Crystal & Space group & Case & Theory & Remark & Maximum zone-center phonon frequency (no LO-TO splitting) [cm-1] \\
\hline
InGaSeTe & R3m & +0.5% biaxial strain in the (0001) plane & PBE+D4 & without LO-TO splitting & 256 \\
LiAlTe2 & I-42d & on the lattice of LiGaTe2 & DFT (PBE) & without LO-TO splitting & 329 \\